First-principles data

DFT (r2SCAN) gives tetragonal W2MoGa (0 0 1) (P4/nmm, no. 129) a surface energy σ of 0.86 J m-2.
DFT (r2SCAN) predicts that orthorhombic Zr3ZnO (1 5 0) (Cmcm, no. 63) has a surface energy σ of 1.77 J m-2.